First-principles data

According to r2SCAN, D022-TiGa$_{3}$ has a superconducting temperature at other mu star (0.10) of 0.00 K and a superconducting temperature at other mu star (0.16) of 0.00 K.

According to r2SCAN, Ba$_{3}$Al$_{2}$Sn$_{2}$ [Immm] has a superconducting temperature at other mu star (0.10) of 0.00 K and a superconducting temperature at other mu star (0.16) of 0.00 K.

At the PBEsol with spin–orbit coupling level, Sc$_{2}$AsTe [P6$_{3}$/mmc] shows a superconducting temperature at other mu star (0.10) of 0.00 K and a superconducting temperature at other mu star (0.16) of 0.00 K.

At the PBEsol with spin–orbit coupling level, CaAuAl [Pnma] shows a superconducting temperature at other mu star (0.10) of 0.00 K and a superconducting temperature at other mu star (0.16) of 0.00 K.

At the r2SCAN level, La$_{3}$Pt$_{2}$CuIn$_{3}$ [P-62m] shows a superconducting temperature at other mu star (0.10) of 0.46 K and a superconducting temperature at other mu star (0.16) of 0.00 K.

At the r2SCAN level, Sr2Mg3Pd2 [C2/m] shows a superconducting temperature at other mu star (0.10) of 0.00 K and a superconducting temperature at other mu star (0.16) of 0.00 K.

According to r2SCAN, LuAgSn [P-62m] has a superconducting temperature at other mu star (0.10) of 0.00 K and a superconducting temperature at other mu star (0.16) of 0.00 K.

At the PBEsol with spin–orbit coupling level, CaGaSn [P6$_{3}$/mmc] shows a superconducting temperature at other mu star (0.10) of 0.00 K and a superconducting temperature at other mu star (0.16) of 0.00 K.

At the r2SCAN level, HfTi$_{3}$N$_{4}$ [Pm-3m] shows a superconducting temperature at other mu star (0.10) of 17 K and a superconducting temperature at other mu star (0.16) of 11 K.

At the PBEsol with spin–orbit coupling level, TiOsP [P-62m] shows a superconducting temperature at other mu star (0.10) of 14 K and a superconducting temperature at other mu star (0.16) of 10 K.

According to r2SCAN, LaIn2Ge [P4mm] has a superconducting temperature at other mu star (0.10) of 0.20 K and a superconducting temperature at other mu star (0.16) of 0.00 K.

According to r2SCAN, TaW3 [Fm-3m] has a superconducting temperature at other mu star (0.10) of 0.00 K and a superconducting temperature at other mu star (0.16) of 0.00 K.

According to r2SCAN, NbMoNi6 [Pmm2] has a superconducting temperature at other mu star (0.10) of 0.00 K and a superconducting temperature at other mu star (0.16) of 0.00 K.

According to r2SCAN, PdTi2S4 [C2/m] has a superconducting temperature at other mu star (0.10) of 0.11 K and a superconducting temperature at other mu star (0.16) of 0.00 K.

At the PBEsol with spin–orbit coupling level, Pd$_{4}$Au$_{3}$In [I4/mmm] shows a superconducting temperature at other mu star (0.10) of 0.00 K and a superconducting temperature at other mu star (0.16) of 0.00 K.

At the r2SCAN level, Sc3NiPt2In3 [P-62m] shows a superconducting temperature at other mu star (0.10) of 2.3 K and a superconducting temperature at other mu star (0.16) of 0.80 K.